Relaxed structures from a DFT study of C on Si's site next to C on Si's site in Si (Fd-3m)

They can include metastable forms and reference structures, such as a clean host or a free molecule. Learned potentials proposed many of the starting structures, and made any amorphous part.

A periodic cell (C2Si214, charge -2), relaxed in HSE06:
216
Lattice="16.3327 0 0 0 0 16.3327 0 -16.3327 0" pbc="T T T"
Si 14.288 -12.976 0.634
Si 3.356 -2.045 0.634
Si 0.672 -15.661 0.659
Si 6.111 -15.665 0.653
Si 11.576 -15.668 0.664
Si 3.397 -12.936 0.655
Si 8.848 -12.946 0.68
Si 0.668 -10.221 0.653
Si 6.12 -10.213 0.677
Si 11.568 -10.229 0.685
Si 3.387 -7.485 0.68
Si 8.84 -7.493 0.687
Si 14.282 -7.491 0.686
Si 0.664 -4.757 0.664
Si 6.104 -4.764 0.685
Si 11.559 -4.774 0.702
Si 8.841 -2.05 0.686
Si 14.284 -2.048 0.666
Si 4.768 -14.29 2.021
Si 10.223 -14.303 2.036
Si 15.653 -14.299 2.029
Si 2.042 -11.565 2.021
Si 7.49 -11.572 2.037
Si 12.942 -11.596 2.028
Si 10.212 -8.853 2.048
Si 4.76 -8.842 2.037
Si 15.651 -8.847 2.041
Si 2.03 -6.109 2.036
Si 7.48 -6.121 2.048
Si 4.736 -3.39 2.028
Si 15.646 -3.397 2.04
Si 2.034 -0.68 2.029
Si 7.486 -0.682 2.041
Si 12.935 -0.687 2.04
Si 12.928 -6.131 2.06
Si 10.202 -3.405 2.06
Si 3.409 -15.65 3.384
Si 8.874 -15.665 3.416
Si 14.298 -15.658 3.404
Si 0.683 -12.924 3.384
Si 6.131 -12.934 3.397
Si 11.581 -12.946 3.408
Si 3.399 -10.202 3.397
Si 8.85 -10.213 3.407
Si 14.292 -10.208 3.403
Si 0.668 -7.459 3.416
Si 6.12 -7.483 3.407
Si 11.568 -7.49 3.423
Si 3.387 -4.752 3.408
Si 8.843 -4.764 3.423
Si 14.29 -4.756 3.415
Si 0.675 -2.035 3.404
Si 6.125 -2.041 3.403
Si 11.577 -2.043 3.415
Si 2.052 -14.281 4.742
Si 7.506 -14.29 4.759
Si 12.946 -14.298 4.78
Si 4.771 -11.562 4.757
Si 10.224 -11.57 4.764
Si 15.661 -11.563 4.758
Si 2.042 -8.826 4.759
Si 7.49 -8.842 4.767
Si 12.942 -8.834 4.791
Si 4.763 -6.109 4.765
Si 10.214 -6.119 4.789
Si 15.655 -6.079 4.81
Si 2.034 -3.386 4.78
Si 7.499 -3.39 4.791
Si 12.939 -3.394 4.785
Si 4.769 -0.672 4.758
Si 10.254 -0.677 4.81
Si 15.659 -0.674 4.778
Si 6.143 -15.65 6.119
Si 0.704 -15.629 6.115
Si 3.411 -12.922 6.116
Si 8.872 -12.936 6.13
Si 14.313 -12.929 6.124
Si 0.683 -10.189 6.119
Si 6.131 -10.202 6.128
Si 11.581 -10.213 6.14
Si 3.397 -7.461 6.13
Si 8.848 -7.485 6.141
Si 6.12 -4.752 6.14
Si 3.403 -2.02 6.124
Si 11.649 -15.671 6.2
Si 14.288 -7.44 6.171
Si 11.58 -4.753 6.154
Si 0.661 -4.684 6.2
Si 8.893 -2.045 6.171
Si 14.298 -2.035 6.154
Si 4.785 -14.281 7.475
Si 10.238 -14.302 7.497
Si 15.667 -14.293 7.488
Si 7.506 -11.565 7.485
Si 12.946 -11.585 7.493
Si 2.052 -11.547 7.475
Si 4.768 -8.826 7.485
Si 10.223 -8.842 7.498
Si 15.653 -8.834 7.494
Si 2.031 -6.095 7.497
Si 7.491 -6.109 7.498
Si 4.748 -3.387 7.493
Si 2.039 -0.666 7.488
Si 7.498 -0.68 7.494
Si 12.949 -6.05 7.566
Si 10.283 -3.383 7.566
Si 15.663 -3.279 7.611
Si 13.054 -0.67 7.611
Si 3.412 -15.629 8.824
Si 0.704 -12.921 8.824
Si 6.143 -12.924 8.845
Si 3.409 -10.189 8.845
Si 8.868 -15.661 8.856
Si 11.649 -13.005 8.866
Si 8.874 -10.221 8.859
Si 14.298 -10.21 8.852
Si 0.672 -7.465 8.856
Si 6.111 -7.459 8.859
Si 11.576 -7.47 8.863
Si 8.863 -4.757 8.863
Si 3.328 -4.684 8.866
Si 6.123 -2.035 8.852
Si 14.623 -15.79 8.985
Si 14.28 -4.638 8.971
Si 11.695 -2.052 8.971
Si 0.543 -1.71 8.985
C 15.992 -0.34 9.867
Si 13.054 -14.417 10.197
Si 2.039 -14.294 10.193
Si 7.498 -14.299 10.207
Si 4.769 -11.563 10.199
Si 10.254 -11.615 10.205
Si 15.659 -11.584 10.201
Si 2.034 -8.834 10.207
Si 7.486 -8.847 10.209
Si 12.935 -8.845 10.214
Si 4.718 -6.079 10.205
Si 10.207 -6.125 10.23
Si 15.645 -6.096 10.215
Si 7.487 -3.397 10.214
Si 1.916 -3.279 10.197
Si 4.749 -0.674 10.201
Si 10.237 -0.687 10.215
Si 13.068 -3.265 10.54
Si 0.543 -15.79 11.237
Si 3.403 -12.929 11.547
Si 11.695 -15.776 11.58
Si 6.123 -15.658 11.562
Si 8.893 -12.976 11.572
Si 14.298 -12.959 11.562
Si 0.675 -10.21 11.562
Si 6.125 -10.208 11.568
Si 11.577 -10.22 11.57
Si 8.841 -7.491 11.578
Si 14.284 -7.471 11.576
Si 3.356 -7.44 11.572
Si 6.112 -4.756 11.57
Si 11.571 -4.761 11.584
Si 0.557 -4.638 11.58
Si 3.374 -2.035 11.562
Si 8.862 -2.048 11.576
C 13.951 -2.382 11.909
Si 15.663 -14.417 12.806
Si 15.32 -3.265 12.792
Si 13.068 -1.012 12.792
Si 1.916 -0.67 12.806
Si 10.283 -14.371 12.911
Si 4.748 -14.298 12.914
Si 2.034 -11.585 12.914
Si 7.499 -11.596 12.918
Si 12.939 -11.59 12.921
Si 10.202 -8.865 12.932
Si 4.736 -8.834 12.918
Si 15.646 -8.845 12.925
Si 7.467 -6.131 12.932
Si 1.962 -6.05 12.911
Si 4.742 -3.394 12.921
Si 7.487 -0.687 12.925
Si 12.907 -6.134 12.953
Si 10.199 -3.426 12.953
Si 14.28 -15.776 14.165
Si 3.328 -15.671 14.211
Si 0.661 -13.005 14.211
Si 0.557 -2.052 14.165
Si 8.863 -15.668 14.284
Si 11.58 -12.96 14.28
Si 6.12 -12.946 14.279
Si 3.387 -10.213 14.279
Si 8.843 -10.229 14.292
Si 14.29 -10.22 14.283
Si 0.664 -7.47 14.284
Si 6.104 -7.49 14.292
Si 11.559 -7.508 14.301
Si 3.373 -4.753 14.28
Si 8.825 -4.774 14.301
Si 14.276 -4.761 14.289
Si 11.571 -2.056 14.289
Si 6.112 -2.043 14.283
Si 12.949 -14.371 15.577
Si 2.031 -14.302 15.622
Si 7.491 -14.303 15.637
Si 4.763 -11.57 15.636
Si 10.214 -11.594 15.646
Si 15.655 -11.615 15.606
Si 7.48 -8.853 15.648
Si 2.03 -8.842 15.637
Si 4.739 -6.119 15.646
Si 1.961 -3.383 15.577
Si 4.718 -0.677 15.606
Si 15.645 -0.687 15.623
Si 12.928 -8.865 15.658
Si 10.199 -6.133 15.661
Si 15.63 -6.125 15.653
Si 7.467 -3.405 15.658
Si 12.907 -3.426 15.661
Si 10.207 -0.703 15.653

A periodic cell (C2Si214), relaxed in HSE06:
216
Lattice="16.3327 0 0 0 0 16.3327 0 -16.3327 0" pbc="T T T"
Si 0.676 -15.655 0.681
Si 6.099 -15.662 0.67
Si 11.561 -15.651 0.699
Si 3.393 -12.943 0.675
Si 8.841 -12.933 0.687
Si 14.29 -12.922 0.699
Si 0.681 -10.21 0.678
Si 6.123 -10.212 0.676
Si 11.572 -10.202 0.687
Si 3.404 -7.492 0.662
Si 8.851 -7.484 0.676
Si 14.301 -7.46 0.67
Si 0.681 -4.759 0.67
Si 6.131 -4.765 0.662
Si 11.582 -4.754 0.675
Si 3.398 -2.042 0.67
Si 8.849 -2.042 0.678
Si 14.294 -2.037 0.681
Si 4.75 -14.3 2.047
Si 7.482 -11.571 2.046
Si 4.761 -8.853 2.035
Si 10.21 -8.843 2.046
Si 15.652 -8.845 2.043
Si 2.043 -6.133 2.023
Si 7.492 -6.122 2.035
Si 12.939 -6.111 2.047
Si 4.772 -3.404 2.023
Si 15.657 -3.4 2.041
Si 2.039 -0.685 2.041
Si 7.484 -0.68 2.043
Si 10.202 -14.29 2.06
Si 15.652 -14.296 2.051
Si 2.032 -11.595 2.052
Si 12.929 -11.563 2.06
Si 10.234 -3.393 2.052
Si 12.935 -0.68 2.051
Si 3.392 -15.664 3.417
Si 8.858 -15.662 3.428
Si 14.294 -15.656 3.414
Si 0.682 -12.97 3.443
Si 6.124 -12.942 3.403
Si 11.573 -12.934 3.423
Si 3.404 -10.227 3.396
Si 8.851 -10.212 3.405
Si 14.301 -10.219 3.428
Si 0.69 -7.485 3.403
Si 6.133 -7.494 3.394
Si 11.581 -7.485 3.403
Si 3.419 -4.78 3.375
Si 8.866 -4.765 3.396
Si 14.303 -4.753 3.417
Si 6.124 -2.051 3.403
Si 0.686 -2.047 3.407
Si 11.609 -2.043 3.443
Si 2.064 -3.425 4.738
Si 2.026 -14.358 4.831
Si 7.48 -14.3 4.777
Si 12.939 -14.3 4.786
Si 4.76 -11.589 4.768
Si 10.208 -11.569 4.776
Si 15.651 -11.61 4.804
Si 2.043 -8.865 4.755
Si 7.492 -8.853 4.766
Si 12.939 -8.841 4.777
Si 4.774 -6.135 4.753
Si 10.228 -6.121 4.768
Si 15.663 -6.118 4.771
Si 7.504 -3.404 4.755
Si 12.997 -3.387 4.831
Si 4.757 -0.691 4.771
Si 10.248 -0.679 4.804
Si 15.657 -0.685 4.774
Si 6.11 -15.664 6.135
Si 3.393 -12.953 6.134
Si 8.852 -12.943 6.134
Si 0.681 -10.218 6.129
Si 6.131 -10.227 6.123
Si 11.582 -10.213 6.134
Si 3.419 -7.513 6.108
Si 8.866 -7.492 6.123
Si 14.303 -7.471 6.135
Si 0.721 -4.767 6.121
Si 6.152 -4.78 6.108
Si 11.592 -4.754 6.134
Si 3.406 -2.082 6.121
Si 8.857 -2.042 6.129
Si 0.678 -15.764 6.225
Si 11.637 -15.668 6.191
Si 14.306 -12.998 6.191
Si 14.403 -2.039 6.225
Si 4.696 -14.358 7.501
Si 10.222 -14.301 7.498
Si 2.038 -11.58 7.489
Si 7.475 -11.595 7.496
Si 12.94 -11.583 7.498
Si 4.772 -8.865 7.484
Si 10.234 -8.836 7.496
Si 15.657 -8.848 7.488
Si 2.064 -6.15 7.464
Si 7.504 -6.133 7.484
Si 12.997 -6.057 7.501
Si 4.789 -3.425 7.464
Si 10.219 -3.399 7.489
Si 7.486 -0.685 7.488
Si 15.655 -14.391 7.598
Si 15.932 -3.283 7.605
Si 1.922 -0.96 7.605
Si 13.03 -0.683 7.598
C 1.011 -2.372 8.517
Si 3.303 -15.764 8.849
Si 6.084 -12.97 8.845
Si 3.398 -10.218 8.847
Si 8.849 -10.21 8.847
Si 0.686 -7.482 8.841
Si 6.124 -7.485 8.837
Si 11.609 -7.445 8.845
Si 3.406 -4.767 8.806
Si 8.857 -4.759 8.847
Si 14.403 -4.664 8.849
Si 6.121 -2.047 8.841
Si 8.846 -15.655 8.851
Si 0.676 -12.94 8.851
Si 11.576 -12.937 8.858
Si 14.294 -10.207 8.851
Si 11.579 -2.037 8.851
Si 14.41 -15.771 9.127
Si 1.922 -3.283 9.928
Si 1.929 -14.391 10.205
Si 7.476 -14.296 10.208
Si 12.927 -14.288 10.248
Si 4.724 -11.61 10.209
Si 10.209 -11.57 10.217
Si 15.647 -11.573 10.213
Si 2.039 -8.848 10.203
Si 7.484 -8.845 10.208
Si 12.935 -8.837 10.208
Si 4.757 -6.118 10.197
Si 10.248 -6.085 10.209
Si 15.657 -6.115 10.203
Si 7.487 -3.4 10.203
Si 13.03 -3.29 10.205
Si 4.754 -0.685 10.203
Si 10.212 -0.675 10.213
C 15.322 -0.35 10.538
Si 0.401 -15.771 11.45
Si 14.41 -1.762 11.45
Si 0.678 -4.664 11.457
Si 3.303 -2.039 11.457
Si 6.113 -15.656 11.565
Si 11.543 -15.63 11.591
Si 3.336 -12.998 11.554
Si 8.829 -12.922 11.57
Si 14.269 -12.904 11.591
Si 0.676 -10.207 11.566
Si 6.099 -10.219 11.559
Si 11.561 -10.19 11.57
Si 3.392 -7.471 11.557
Si 8.858 -7.46 11.559
Si 14.294 -7.475 11.565
Si 6.11 -4.753 11.557
Si 11.637 -4.697 11.554
Si 8.846 -2.037 11.566
Si 15.655 -3.29 12.83
Si 1.929 -0.683 12.83
Si 4.741 -14.3 12.921
Si 10.181 -14.275 12.946
Si 15.612 -14.288 12.933
Si 2.03 -11.583 12.92
Si 7.467 -11.563 12.931
Si 12.914 -11.542 12.946
Si 4.75 -8.841 12.921
Si 10.202 -8.828 12.931
Si 15.652 -8.837 12.925
Si 2.026 -6.057 12.863
Si 7.48 -6.111 12.921
Si 12.939 -6.102 12.921
Si 4.696 -3.387 12.863
Si 10.222 -3.391 12.92
Si 7.476 -0.68 12.925
Si 12.927 -0.64 12.933
Si 3.336 -15.668 14.223
Si 14.306 -4.697 14.223
Si 8.829 -15.651 14.299
Si 14.269 -15.63 14.317
Si 0.67 -12.937 14.284
Si 6.104 -12.934 14.287
Si 11.559 -12.92 14.301
Si 3.393 -10.213 14.278
Si 8.841 -10.202 14.288
Si 14.29 -10.19 14.299
Si 6.124 -7.485 14.279
Si 11.573 -7.465 14.287
Si 0.682 -7.445 14.251
Si 3.393 -4.754 14.268
Si 8.852 -4.754 14.278
Si 0.676 -2.037 14.281
Si 6.084 -2.043 14.251
Si 11.576 -2.031 14.284
Si 2.03 -14.301 15.638
Si 2.032 -8.836 15.626
Si 4.76 -6.121 15.632
Si 15.651 -6.085 15.611
Si 2.038 -3.399 15.641
Si 7.475 -3.393 15.626
Si 12.94 -3.391 15.638
Si 4.724 -0.679 15.611
Si 15.647 -0.675 15.648
Si 7.467 -14.29 15.658
Si 12.914 -14.275 15.679
Si 4.751 -11.569 15.652
Si 10.199 -11.56 15.661
Si 15.643 -11.57 15.651
Si 7.482 -8.843 15.65
Si 12.929 -8.828 15.658
Si 10.208 -6.112 15.652
Si 10.209 -0.671 15.651

A periodic cell (C2Si214), relaxed in HSE06:
216
Lattice="16.3327 0 0 0 0 16.3327 0 -16.3327 0" pbc="T T T"
Si 14.289 -12.971 0.64
Si 3.362 -2.044 0.641
Si 0.676 -15.656 0.67
Si 6.113 -15.663 0.655
Si 11.578 -15.665 0.667
Si 3.398 -12.935 0.661
Si 8.846 -12.943 0.681
Si 0.67 -10.22 0.655
Si 6.12 -10.213 0.679
Si 11.567 -10.228 0.687
Si 3.389 -7.486 0.681
Si 8.838 -7.495 0.689
Si 14.281 -7.486 0.68
Si 0.668 -4.754 0.666
Si 6.105 -4.766 0.687
Si 11.552 -4.781 0.709
Si 8.847 -2.052 0.68
Si 14.285 -2.048 0.677
Si 4.769 -14.291 2.023
Si 10.22 -14.301 2.036
Si 15.651 -14.296 2.032
Si 2.042 -11.564 2.023
Si 7.489 -11.572 2.038
Si 12.939 -11.596 2.031
Si 10.21 -8.854 2.048
Si 4.761 -8.844 2.038
Si 15.651 -8.846 2.04
Si 2.031 -6.112 2.036
Si 7.479 -6.123 2.048
Si 4.737 -3.394 2.032
Si 15.647 -3.401 2.043
Si 2.036 -0.681 2.032
Si 7.487 -0.681 2.04
Si 12.932 -0.686 2.043
Si 12.928 -6.134 2.06
Si 10.199 -3.405 2.06
Si 3.41 -15.652 3.385
Si 8.872 -15.663 3.414
Si 14.295 -15.655 3.402
Si 0.681 -12.923 3.385
Si 6.13 -12.933 3.397
Si 11.577 -12.944 3.409
Si 3.399 -10.203 3.397
Si 8.848 -10.213 3.407
Si 14.29 -10.211 3.405
Si 0.67 -7.461 3.414
Si 6.12 -7.485 3.407
Si 11.567 -7.493 3.422
Si 3.388 -4.755 3.409
Si 8.84 -4.766 3.422
Si 14.29 -4.76 3.413
Si 0.677 -2.038 3.402
Si 6.122 -2.043 3.405
Si 11.573 -2.043 3.413
Si 2.057 -14.276 4.737
Si 7.504 -14.291 4.758
Si 12.941 -14.302 4.779
Si 4.771 -11.562 4.756
Si 10.22 -11.57 4.765
Si 15.661 -11.571 4.765
Si 2.042 -8.829 4.758
Si 7.489 -8.844 4.766
Si 12.939 -8.837 4.79
Si 4.762 -6.113 4.765
Si 10.211 -6.122 4.784
Si 15.653 -6.086 4.805
Si 2.03 -3.392 4.779
Si 7.496 -3.394 4.79
Si 12.933 -3.4 4.775
Si 4.762 -0.672 4.765
Si 10.247 -0.68 4.805
Si 15.657 -0.676 4.768
Si 6.142 -15.652 6.117
Si 0.702 -15.631 6.1
Si 3.412 -12.921 6.115
Si 8.866 -12.935 6.129
Si 14.301 -12.938 6.132
Si 0.681 -10.191 6.117
Si 6.13 -10.203 6.128
Si 11.577 -10.215 6.139
Si 3.398 -7.467 6.129
Si 8.847 -7.486 6.138
Si 6.118 -4.755 6.139
Si 11.577 -4.755 6.148
Si 3.395 -2.032 6.132
Si 14.295 -2.038 6.135
Si 11.635 -15.668 6.193
Si 14.289 -7.446 6.165
Si 0.664 -4.698 6.193
Si 8.887 -2.044 6.165
Si 4.79 -14.276 7.47
Si 10.23 -14.301 7.495
Si 15.692 -14.289 7.483
Si 7.504 -11.564 7.485
Si 12.941 -11.584 7.497
Si 2.057 -11.542 7.47
Si 4.769 -8.829 7.485
Si 10.22 -8.842 7.496
Si 15.652 -8.838 7.491
Si 2.032 -6.103 7.495
Si 7.491 -6.112 7.496
Si 4.748 -3.392 7.497
Si 7.495 -0.681 7.491
Si 2.044 -0.641 7.483
Si 12.944 -6.058 7.553
Si 10.275 -3.388 7.553
Si 15.649 -3.292 7.586
Si 13.041 -0.684 7.586
Si 3.427 -15.631 8.825
Si 0.702 -12.905 8.825
Si 6.142 -12.923 8.846
Si 3.41 -10.191 8.846
Si 14.295 -10.208 8.85
Si 6.125 -2.038 8.85
Si 8.857 -15.656 8.851
Si 11.635 -12.999 8.863
Si 8.872 -10.22 8.857
Si 0.676 -7.475 8.851
Si 6.113 -7.461 8.857
Si 11.578 -7.472 8.859
Si 8.86 -4.754 8.859
Si 3.334 -4.698 8.863
Si 14.57 -15.772 8.967
Si 14.293 -4.665 8.959
Si 11.668 -2.04 8.96
Si 0.56 -1.763 8.967
C 15.981 -0.351 9.878
Si 13.041 -14.392 10.211
Si 2.044 -14.288 10.168
Si 7.495 -14.297 10.208
Si 4.762 -11.571 10.199
Si 10.247 -11.611 10.207
Si 15.657 -11.574 10.203
Si 2.036 -8.838 10.208
Si 7.487 -8.846 10.208
Si 12.932 -8.848 10.213
Si 4.722 -6.086 10.207
Si 10.214 -6.119 10.219
Si 15.647 -6.116 10.213
Si 7.484 -3.401 10.213
Si 1.941 -3.291 10.211
Si 4.759 -0.676 10.203
Si 10.217 -0.686 10.213
Si 13.049 -3.284 10.488
Si 0.56 -15.772 11.289
Si 11.668 -15.765 11.567
Si 6.125 -15.655 11.565
Si 8.887 -12.971 11.571
Si 3.395 -12.938 11.559
Si 14.295 -12.941 11.565
Si 0.677 -10.208 11.565
Si 6.122 -10.211 11.569
Si 11.573 -10.219 11.57
Si 8.847 -7.486 11.579
Si 14.285 -7.483 11.575
Si 3.362 -7.446 11.571
Si 6.114 -4.76 11.57
Si 11.565 -4.768 11.61
Si 0.568 -4.664 11.567
Si 3.392 -2.038 11.565
Si 8.85 -2.048 11.575
C 13.96 -2.373 11.9
Si 15.649 -14.392 12.818
Si 15.372 -3.284 12.812
Si 13.048 -0.962 12.811
Si 1.941 -0.684 12.818
Si 10.275 -14.358 12.915
Si 4.749 -14.302 12.919
Si 2.03 -11.584 12.919
Si 7.496 -11.596 12.921
Si 12.932 -11.581 12.927
Si 10.199 -8.866 12.932
Si 4.737 -8.837 12.921
Si 15.647 -8.849 12.928
Si 1.974 -6.058 12.915
Si 7.467 -6.134 12.932
Si 4.752 -3.4 12.927
Si 7.484 -0.686 12.928
Si 12.907 -6.151 12.953
Si 10.181 -3.426 12.953
Si 14.293 -15.765 14.192
Si 3.334 -15.669 14.225
Si 0.664 -12.999 14.225
Si 0.568 -2.04 14.192
Si 8.86 -15.665 14.281
Si 11.577 -12.954 14.282
Si 6.118 -12.944 14.282
Si 3.388 -10.214 14.282
Si 8.84 -10.228 14.293
Si 14.29 -10.219 14.287
Si 0.668 -7.472 14.281
Si 6.105 -7.493 14.293
Si 11.552 -7.514 14.308
Si 3.379 -4.756 14.282
Si 8.819 -4.781 14.308
Si 14.249 -4.768 14.295
Si 11.564 -2.083 14.295
Si 6.114 -2.043 14.287
Si 12.945 -14.359 15.585
Si 2.032 -14.301 15.63
Si 7.491 -14.301 15.639
Si 4.762 -11.57 15.64
Si 10.211 -11.59 15.649
Si 15.653 -11.611 15.612
Si 2.031 -8.842 15.639
Si 4.743 -6.122 15.649
Si 15.64 -6.119 15.646
Si 1.974 -3.388 15.585
Si 4.722 -0.68 15.613
Si 10.214 -0.692 15.646
Si 15.647 -0.686 15.643
Si 7.479 -8.854 15.65
Si 12.928 -8.866 15.661
Si 10.197 -6.136 15.663
Si 7.467 -3.405 15.661
Si 12.907 -3.426 15.679

A periodic cell (C2Si214, charge -1, net moment 1 μB), relaxed in HSE06:
216
Lattice="16.3327 0 0 0 0 16.3327 0 -16.3327 0" pbc="T T T"
Si 14.291 -12.971 0.638
Si 3.362 -2.042 0.638
Si 0.676 -15.656 0.666
Si 6.114 -15.662 0.653
Si 11.58 -15.664 0.665
Si 3.398 -12.934 0.658
Si 8.848 -12.943 0.679
Si 0.671 -10.219 0.653
Si 6.121 -10.212 0.677
Si 11.569 -10.227 0.685
Si 3.39 -7.484 0.679
Si 8.839 -7.493 0.688
Si 14.283 -7.483 0.677
Si 0.668 -4.753 0.665
Si 6.106 -4.763 0.685
Si 11.555 -4.777 0.706
Si 8.85 -2.049 0.677
Si 14.286 -2.047 0.673
Si 4.769 -14.29 2.022
Si 10.223 -14.3 2.035
Si 15.653 -14.297 2.032
Si 2.043 -11.564 2.022
Si 7.49 -11.571 2.037
Si 12.942 -11.594 2.029
Si 10.212 -8.852 2.047
Si 4.762 -8.842 2.037
Si 15.653 -8.843 2.037
Si 2.032 -6.11 2.035
Si 7.48 -6.121 2.047
Si 4.738 -3.391 2.029
Si 15.648 -3.398 2.042
Si 2.036 -0.679 2.032
Si 7.49 -0.68 2.037
Si 12.935 -0.684 2.042
Si 12.93 -6.131 2.059
Si 10.201 -3.403 2.059
Si 8.874 -15.662 3.413
Si 14.298 -15.656 3.405
Si 3.41 -15.649 3.386
Si 0.684 -12.923 3.386
Si 6.131 -12.932 3.396
Si 11.581 -12.944 3.408
Si 3.4 -10.202 3.396
Si 8.85 -10.212 3.406
Si 14.294 -10.208 3.402
Si 0.671 -7.459 3.413
Si 6.121 -7.483 3.406
Si 11.569 -7.491 3.421
Si 3.388 -4.751 3.408
Si 8.842 -4.763 3.421
Si 14.291 -4.757 3.414
Si 0.677 -2.035 3.405
Si 6.125 -2.039 3.402
Si 11.576 -2.041 3.414
Si 2.053 -14.28 4.742
Si 7.505 -14.29 4.758
Si 12.946 -14.299 4.78
Si 4.771 -11.561 4.756
Si 10.223 -11.569 4.764
Si 15.661 -11.568 4.762
Si 2.043 -8.828 4.758
Si 7.49 -8.842 4.765
Si 12.942 -8.835 4.789
Si 4.763 -6.11 4.764
Si 10.214 -6.119 4.784
Si 15.656 -6.081 4.806
Si 2.034 -3.387 4.78
Si 7.498 -3.391 4.789
Si 12.938 -3.394 4.779
Si 4.765 -0.672 4.762
Si 10.252 -0.676 4.806
Si 15.66 -0.673 4.777
Si 0.704 -15.629 6.114
Si 6.141 -15.649 6.117
Si 3.412 -12.921 6.115
Si 8.869 -12.934 6.129
Si 14.312 -12.938 6.132
Si 0.684 -10.191 6.117
Si 6.131 -10.202 6.127
Si 11.581 -10.214 6.139
Si 3.398 -7.463 6.129
Si 8.848 -7.484 6.137
Si 6.119 -4.751 6.139
Si 11.58 -4.753 6.147
Si 3.395 -2.021 6.132
Si 14.297 -2.036 6.147
Si 11.643 -15.669 6.196
Si 14.291 -7.444 6.165
Si 0.663 -4.69 6.196
Si 8.889 -2.042 6.165
Si 4.785 -14.28 7.474
Si 10.234 -14.3 7.494
Si 15.67 -14.304 7.498
Si 7.505 -11.564 7.484
Si 12.946 -11.586 7.493
Si 2.053 -11.548 7.474
Si 4.769 -8.828 7.484
Si 10.223 -8.841 7.495
Si 15.653 -8.837 7.491
Si 2.033 -6.098 7.494
Si 7.492 -6.11 7.495
Si 4.747 -3.387 7.493
Si 2.029 -0.663 7.498
Si 7.495 -0.679 7.491
Si 12.947 -6.055 7.554
Si 10.278 -3.385 7.554
Si 15.661 -3.282 7.601
Si 13.05 -0.671 7.601
Si 3.413 -15.629 8.823
Si 0.704 -12.92 8.823
Si 6.141 -12.923 8.843
Si 3.41 -10.191 8.843
Si 8.861 -15.656 8.851
Si 11.643 -13.002 8.864
Si 8.874 -10.219 8.856
Si 14.298 -10.211 8.85
Si 0.676 -7.471 8.851
Si 6.114 -7.459 8.856
Si 11.58 -7.47 8.859
Si 8.862 -4.753 8.859
Si 3.331 -4.69 8.864
Si 6.122 -2.035 8.85
Si 14.602 -15.802 8.996
Si 14.293 -4.657 8.957
Si 11.676 -2.039 8.957
Si 0.531 -1.73 8.996
C 15.924 -0.409 9.936
Si 13.05 -14.406 10.198
Si 2.029 -14.304 10.19
Si 7.495 -14.297 10.206
Si 4.765 -11.568 10.199
Si 10.252 -11.612 10.203
Si 15.66 -11.583 10.2
Si 2.036 -8.837 10.206
Si 7.49 -8.843 10.207
Si 12.935 -8.848 10.211
Si 4.721 -6.081 10.203
Si 10.218 -6.114 10.221
Si 15.647 -6.109 10.212
Si 7.485 -3.398 10.211
Si 1.927 -3.282 10.198
Si 4.75 -0.673 10.2
Si 10.224 -0.685 10.212
Si 13.059 -3.274 10.49
Si 0.531 -15.802 11.257
Si 3.395 -12.938 11.548
Si 11.676 -15.762 11.566
Si 6.122 -15.656 11.562
Si 8.889 -12.971 11.569
Si 14.297 -12.953 11.563
Si 0.677 -10.211 11.562
Si 6.125 -10.208 11.566
Si 11.576 -10.219 11.568
Si 8.85 -7.483 11.576
Si 14.286 -7.479 11.574
Si 3.362 -7.444 11.569
Si 6.113 -4.757 11.568
Si 11.574 -4.758 11.601
Si 0.571 -4.657 11.566
Si 3.38 -2.036 11.563
Si 8.854 -2.047 11.574
C 13.975 -2.358 11.885
Si 15.661 -14.406 12.809
Si 15.37 -3.274 12.801
Si 13.059 -0.963 12.801
Si 1.926 -0.671 12.809
Si 10.278 -14.36 12.912
Si 4.747 -14.299 12.914
Si 2.034 -11.586 12.914
Si 7.498 -11.594 12.918
Si 12.938 -11.585 12.921
Si 10.201 -8.865 12.93
Si 4.738 -8.835 12.918
Si 15.648 -8.848 12.925
Si 1.973 -6.055 12.912
Si 7.468 -6.131 12.93
Si 4.748 -3.394 12.921
Si 7.485 -0.684 12.925
Si 12.908 -6.145 12.952
Si 10.187 -3.425 12.952
Si 14.293 -15.762 14.184
Si 3.331 -15.669 14.217
Si 0.663 -13.002 14.217
Si 0.571 -2.039 14.184
Si 8.862 -15.664 14.28
Si 11.58 -12.953 14.28
Si 6.119 -12.944 14.278
Si 3.388 -10.214 14.278
Si 8.842 -10.227 14.29
Si 14.291 -10.219 14.284
Si 0.668 -7.47 14.28
Si 6.106 -7.491 14.29
Si 11.555 -7.511 14.304
Si 3.38 -4.753 14.28
Si 8.821 -4.777 14.304
Si 14.258 -4.758 14.285
Si 11.575 -2.074 14.285
Si 6.113 -2.041 14.284
Si 12.947 -14.36 15.582
Si 2.033 -14.3 15.625
Si 7.492 -14.3 15.637
Si 4.763 -11.569 15.637
Si 10.214 -11.59 15.646
Si 15.656 -11.612 15.608
Si 7.48 -8.852 15.648
Si 2.032 -8.841 15.637
Si 4.743 -6.119 15.646
Si 15.639 -6.114 15.641
Si 1.973 -3.385 15.582
Si 4.721 -0.676 15.608
Si 10.218 -0.694 15.641
Si 15.647 -0.685 15.636
Si 12.93 -8.865 15.658
Si 10.199 -6.134 15.661
Si 7.468 -3.403 15.658
Si 12.908 -3.425 15.672
